Relaxed structures from a DFT study of CNH2 adsorbed on Al-terminated D023-ZrAl3(110)

They can include metastable forms and reference structures, such as a clean host or a free molecule. Learned potentials proposed many of the starting structures, and made any amorphous part.

A slab (Al66CH2NZr18), relaxed in rev-vdW-DF2 with the first 48 atoms held:
88
Lattice="12.1265 0 0 -0.2084 12.1247 0 0 0 25" pbc="T T F"
Al 6.063 0 6
Al 0.993 1.01 6
Al 8.05 2.021 6
Al 2.979 3.031 6
Al 10.036 4.042 6
Al 4.966 5.052 6
Al -0.104 6.062 6
Al 6.952 7.073 6
Al 1.882 8.083 6
Al 8.938 9.094 6
Al 3.869 10.104 6
Al 10.925 11.114 6
Al 3.529 0.505 7.417
Zr 10.662 1.439 7.417
Zr 5.437 2.602 7.417
Al 0.444 3.537 7.417
Al 7.502 4.546 7.417
Zr 2.508 5.481 7.417
Zr 9.41 6.644 7.417
Al 4.416 7.579 7.417
Al 11.474 8.588 7.417
Zr 6.481 9.523 7.417
Zr 1.256 10.685 7.417
Al 8.389 11.62 7.417
Al 6.063 0 8.834
Al 0.993 1.01 8.834
Al 8.05 2.021 8.834
Al 2.979 3.031 8.834
Al 10.036 4.042 8.834
Al 4.966 5.052 8.834
Al -0.104 6.062 8.834
Al 6.952 7.073 8.834
Al 1.882 8.083 8.834
Al 8.938 9.094 8.834
Al 3.869 10.104 8.834
Al 10.925 11.114 8.834
Zr 3.451 0.581 10.25
Al 10.584 1.516 10.25
Al 5.515 2.525 10.25
Zr 0.522 3.46 10.25
Zr 7.423 4.623 10.25
Al 2.43 5.558 10.25
Al 9.488 6.567 10.25
Zr 4.495 7.502 10.25
Zr 11.396 8.665 10.25
Al 6.403 9.599 10.25
Al 1.334 10.608 10.25
Zr 8.467 11.543 10.25
Al 8.041 2.021 11.586
Al 10.04 4.046 11.633
Al 12.018 6.059 11.635
Al 1.884 8.093 11.586
Al 3.872 10.106 11.585
Al 5.854 12.122 11.585
Al 1.004 1.031 11.71
Al 2.96 3.021 11.709
Al 4.986 5.067 11.721
Al 6.962 7.047 11.723
Al 8.965 9.085 11.723
Al 10.91 11.096 11.72
Zr 10.646 1.446 13.032
Zr 5.414 2.581 13.042
Zr 2.5 5.496 13.031
Zr 1.275 10.709 13.042
Zr 6.494 9.508 13.067
Zr 9.441 6.614 13.212
Al 0.488 3.493 13.316
Al 4.435 7.533 13.328
Al 8.434 11.601 13.329
Al 3.45 0.58 13.439
Al 7.406 4.569 13.388
Al 11.45 8.681 13.387
Al 7.984 1.984 14.244
Al 1.915 8.15 14.245
Al 3.882 10.119 14.242
Al 5.835 12.111 14.243
Al 9.962 3.84 14.362
Al 0.098 6.138 14.368
Al 0.981 1.058 14.544
Al 2.931 3.041 14.539
Al 4.941 5.054 14.536
Al 6.817 7.056 14.513
Al 8.95 9.228 14.516
Al 10.922 11.137 14.535
C 10.529 5.542 15.112
N 9.622 6.434 15.706
H 8.812 6.042 16.201
H 10 7.248 16.203

A slab (Al66CH2NZr18), relaxed in rev-vdW-DF2 with the first 48 atoms held:
88
Lattice="12.1265 0 0 -0.2084 12.1247 0 0 0 25" pbc="T T F"
Al 6.063 0 6
Al 0.993 1.01 6
Al 8.05 2.021 6
Al 2.979 3.031 6
Al 10.036 4.042 6
Al 4.966 5.052 6
Al -0.104 6.062 6
Al 6.952 7.073 6
Al 1.882 8.083 6
Al 8.938 9.094 6
Al 3.869 10.104 6
Al 10.925 11.114 6
Al 3.529 0.505 7.417
Zr 10.662 1.439 7.417
Zr 5.437 2.602 7.417
Al 0.444 3.537 7.417
Al 7.502 4.546 7.417
Zr 2.508 5.481 7.417
Zr 9.41 6.644 7.417
Al 4.416 7.579 7.417
Al 11.474 8.588 7.417
Zr 6.481 9.523 7.417
Zr 1.256 10.685 7.417
Al 8.389 11.62 7.417
Al 6.063 0 8.834
Al 0.993 1.01 8.834
Al 8.05 2.021 8.834
Al 2.979 3.031 8.834
Al 10.036 4.042 8.834
Al 4.966 5.052 8.834
Al -0.104 6.062 8.834
Al 6.952 7.073 8.834
Al 1.882 8.083 8.834
Al 8.938 9.094 8.834
Al 3.869 10.104 8.834
Al 10.925 11.114 8.834
Zr 3.451 0.581 10.25
Al 10.584 1.516 10.25
Al 5.515 2.525 10.25
Zr 0.522 3.46 10.25
Zr 7.423 4.623 10.25
Al 2.43 5.558 10.25
Al 9.488 6.567 10.25
Zr 4.495 7.502 10.25
Zr 11.396 8.665 10.25
Al 6.403 9.599 10.25
Al 1.334 10.608 10.25
Zr 8.467 11.543 10.25
Al 8.052 2.02 11.586
Al 10.036 4.042 11.582
Al 12.02 6.063 11.586
Al 1.881 8.086 11.586
Al 3.869 10.104 11.582
Al 5.856 12.122 11.586
Al 1.004 1.022 11.725
Al 2.968 3.02 11.72
Al 4.977 5.064 11.72
Al 6.941 7.062 11.725
Al 8.959 9.115 11.745
Al 10.904 11.093 11.745
Zr 10.656 1.455 13.048
Zr 5.452 2.588 13.049
Zr 2.493 5.496 13.049
Zr 9.415 6.628 13.048
Zr 6.465 9.528 13.048
Zr 1.271 10.68 13.048
Al 3.476 0.566 13.405
Al 0.506 3.486 13.404
Al 7.44 4.598 13.404
Al 4.469 7.518 13.405
Al 11.416 8.645 13.357
Al 8.447 11.564 13.356
Al 8.055 2.015 14.244
Al 10.036 4.042 14.226
Al 12.017 6.069 14.244
Al 1.876 8.089 14.243
Al 3.868 10.104 14.226
Al 5.861 12.12 14.244
Al 1.03 1.048 14.547
Al 2.974 3.026 14.53
Al 4.971 5.057 14.53
Al 6.915 7.035 14.547
Al 8.835 8.989 14.623
Al 11.027 11.22 14.623
C 9.934 10.101 15.841
N 9.941 10.096 17.168
H 9.34 9.48 17.719
H 10.547 10.708 17.717

A slab (Al66CH2NZr18), relaxed in rev-vdW-DF2 with the first 48 atoms held:
88
Lattice="12.1265 0 0 -0.2084 12.1247 0 0 0 25" pbc="T T F"
Al 6.063 0 6
Al 0.993 1.01 6
Al 8.05 2.021 6
Al 2.979 3.031 6
Al 10.036 4.042 6
Al 4.966 5.052 6
Al -0.104 6.062 6
Al 6.952 7.073 6
Al 1.882 8.083 6
Al 8.938 9.094 6
Al 3.869 10.104 6
Al 10.925 11.114 6
Al 3.529 0.505 7.417
Zr 10.662 1.439 7.417
Zr 5.437 2.602 7.417
Al 0.444 3.537 7.417
Al 7.502 4.546 7.417
Zr 2.508 5.481 7.417
Zr 9.41 6.644 7.417
Al 4.416 7.579 7.417
Al 11.474 8.588 7.417
Zr 6.481 9.523 7.417
Zr 1.256 10.685 7.417
Al 8.389 11.62 7.417
Al 6.063 0 8.834
Al 0.993 1.01 8.834
Al 8.05 2.021 8.834
Al 2.979 3.031 8.834
Al 10.036 4.042 8.834
Al 4.966 5.052 8.834
Al -0.104 6.062 8.834
Al 6.952 7.073 8.834
Al 1.882 8.083 8.834
Al 8.938 9.094 8.834
Al 3.869 10.104 8.834
Al 10.925 11.114 8.834
Zr 3.451 0.581 10.25
Al 10.584 1.516 10.25
Al 5.515 2.525 10.25
Zr 0.522 3.46 10.25
Zr 7.423 4.623 10.25
Al 2.43 5.558 10.25
Al 9.488 6.567 10.25
Zr 4.495 7.502 10.25
Zr 11.396 8.665 10.25
Al 6.403 9.599 10.25
Al 1.334 10.608 10.25
Zr 8.467 11.543 10.25
Al 8.053 2.018 11.582
Al 10.025 4.066 11.604
Al 12.001 6.075 11.594
Al 1.879 8.087 11.582
Al 3.893 10.093 11.604
Al 5.867 12.104 11.594
Al 1.01 1.027 11.711
Al 2.962 3.013 11.708
Al 4.957 5.043 11.715
Al 6.94 7.06 11.662
Al 8.982 9.137 11.745
Al 10.934 11.124 11.727
Zr 10.659 1.505 13.028
Zr 5.444 2.527 13.027
Zr 2.433 5.487 13.027
Zr 1.322 10.683 13.028
Zr 9.285 6.756 13.234
Zr 6.596 9.399 13.235
Al 7.421 4.523 13.343
Al 4.395 7.497 13.345
Al 11.485 8.67 13.288
Al 8.472 11.631 13.289
Al 3.497 0.532 13.413
Al 0.472 3.505 13.414
Al 8.054 2.009 14.256
Al 10.009 4.082 14.266
Al 11.972 6.092 14.257
Al 1.87 8.087 14.256
Al 3.909 10.077 14.266
Al 5.885 12.075 14.257
Al 1.026 1.043 14.521
Al 2.939 2.989 14.519
Al 4.812 4.896 14.481
Al 6.63 6.744 14.548
Al 9.278 9.438 14.587
Al 11.054 11.246 14.551
C 7.971 8.108 14.892
N 7.413 7.538 16.185
H 8.109 7.047 16.755
H 6.911 8.224 16.758

A slab (Al66CH2NZr18), relaxed in rev-vdW-DF2 with the first 48 atoms held:
88
Lattice="12.1265 0 0 -0.2084 12.1247 0 0 0 25" pbc="T T F"
Al 6.063 0 6
Al 0.993 1.01 6
Al 8.05 2.021 6
Al 2.979 3.031 6
Al 10.036 4.042 6
Al 4.966 5.052 6
Al -0.104 6.062 6
Al 6.952 7.073 6
Al 1.882 8.083 6
Al 8.938 9.094 6
Al 3.869 10.104 6
Al 10.925 11.114 6
Al 3.529 0.505 7.417
Zr 10.662 1.439 7.417
Zr 5.437 2.602 7.417
Al 0.444 3.537 7.417
Al 7.502 4.546 7.417
Zr 2.508 5.481 7.417
Zr 9.41 6.644 7.417
Al 4.416 7.579 7.417
Al 11.474 8.588 7.417
Zr 6.481 9.523 7.417
Zr 1.256 10.685 7.417
Al 8.389 11.62 7.417
Al 6.063 0 8.834
Al 0.993 1.01 8.834
Al 8.05 2.021 8.834
Al 2.979 3.031 8.834
Al 10.036 4.042 8.834
Al 4.966 5.052 8.834
Al -0.104 6.062 8.834
Al 6.952 7.073 8.834
Al 1.882 8.083 8.834
Al 8.938 9.094 8.834
Al 3.869 10.104 8.834
Al 10.925 11.114 8.834
Zr 3.451 0.581 10.25
Al 10.584 1.516 10.25
Al 5.515 2.525 10.25
Zr 0.522 3.46 10.25
Zr 7.423 4.623 10.25
Al 2.43 5.558 10.25
Al 9.488 6.567 10.25
Zr 4.495 7.502 10.25
Zr 11.396 8.665 10.25
Al 6.403 9.599 10.25
Al 1.334 10.608 10.25
Zr 8.467 11.543 10.25
Al 6.069 0.008 11.584
Al 8.039 2.024 11.588
Al 10.042 4.024 11.575
Al -0.093 6.076 11.599
Al 1.89 8.095 11.581
Al 3.869 10.115 11.58
Al 0.99 1.014 11.716
Al 2.951 3.015 11.731
Al 4.987 5.07 11.705
Al 6.952 7.055 11.725
Al 8.95 9.089 11.724
Al 10.9 11.086 11.719
Zr 10.602 1.403 13.048
Zr 6.463 9.54 13.045
Zr 1.254 10.675 13.038
Zr 5.392 2.619 13.082
Zr 2.505 5.515 13.083
Zr 9.468 6.587 13.071
Al 0.34 3.432 13.241
Al 3.414 0.57 13.387
Al 7.434 4.595 13.35
Al 4.514 7.52 13.434
Al 11.418 8.654 13.421
Al 8.431 11.532 13.425
Al 6.019 0.003 14.24
Al 7.989 1.986 14.236
Al 9.909 3.983 14.24
Al 1.896 8.132 14.228
Al 3.86 10.11 14.23
Al -0.076 6.115 14.405
Al 0.946 0.985 14.542
Al 5.046 5.059 14.541
Al 6.989 7.064 14.536
Al 2.9 3.048 14.639
C 1.366 4.458 14.65
Al 8.941 9.07 14.55
Al 10.902 11.088 14.551
N 0.7 4.962 15.876
H 0.131 4.266 16.382
H 1.363 5.404 16.524

A slab (Al66CH2NZr18), relaxed in rev-vdW-DF2 with the first 48 atoms held:
88
Lattice="12.1265 0 0 -0.2084 12.1247 0 0 0 25" pbc="T T F"
Al 6.063 0 6
Al 0.993 1.01 6
Al 8.05 2.021 6
Al 2.979 3.031 6
Al 10.036 4.042 6
Al 4.966 5.052 6
Al -0.104 6.062 6
Al 6.952 7.073 6
Al 1.882 8.083 6
Al 8.938 9.094 6
Al 3.869 10.104 6
Al 10.925 11.114 6
Al 3.529 0.505 7.417
Zr 10.662 1.439 7.417
Zr 5.437 2.602 7.417
Al 0.444 3.537 7.417
Al 7.502 4.546 7.417
Zr 2.508 5.481 7.417
Zr 9.41 6.644 7.417
Al 4.416 7.579 7.417
Al 11.474 8.588 7.417
Zr 6.481 9.523 7.417
Zr 1.256 10.685 7.417
Al 8.389 11.62 7.417
Al 6.063 0 8.834
Al 0.993 1.01 8.834
Al 8.05 2.021 8.834
Al 2.979 3.031 8.834
Al 10.036 4.042 8.834
Al 4.966 5.052 8.834
Al -0.104 6.062 8.834
Al 6.952 7.073 8.834
Al 1.882 8.083 8.834
Al 8.938 9.094 8.834
Al 3.869 10.104 8.834
Al 10.925 11.114 8.834
Zr 3.451 0.581 10.25
Al 10.584 1.516 10.25
Al 5.515 2.525 10.25
Zr 0.522 3.46 10.25
Zr 7.423 4.623 10.25
Al 2.43 5.558 10.25
Al 9.488 6.567 10.25
Zr 4.495 7.502 10.25
Zr 11.396 8.665 10.25
Al 6.403 9.599 10.25
Al 1.334 10.608 10.25
Zr 8.467 11.543 10.25
Al 6.054 0.013 11.577
Al 8.056 2.021 11.58
Al 10.034 4.045 11.584
Al 12.016 6.059 11.582
Al 1.876 8.076 11.578
Al 3.863 10.084 11.641
Al 1.016 1.026 11.721
Al 2.971 3.011 11.721
Al 4.979 5.073 11.717
Al 6.933 7.071 11.724
Al 8.945 9.12 11.73
Al 10.909 11.104 11.724
Zr 10.684 1.466 13.04
Zr 5.454 2.605 13.047
Zr 2.486 5.474 13.037
Zr 9.403 6.658 13.061
Zr 1.256 10.677 13.051
Zr 6.436 9.596 13.155
Al 4.429 7.512 13.298
Al 3.505 0.545 13.4
Al 0.517 3.474 13.428
Al 7.433 4.627 13.387
Al 11.398 8.666 13.399
Al 8.493 11.6 13.391
Al 8.114 2.082 14.22
Al 10.053 4.067 14.236
Al 12.005 6.062 14.237
Al 1.827 8.03 14.226
Al 6.174 0.171 14.325
Al 3.678 10.025 14.369
Al 4.974 5.084 14.537
Al 6.919 7.055 14.539
Al 1.031 1.02 14.55
Al 2.98 3.014 14.552
Al 8.969 9.13 14.552
Al 10.93 11.125 14.552
C 5.482 10.352 15.009
N 5.921 11.222 16.081
H 6.872 11.035 16.425
H 5.272 11.402 16.853
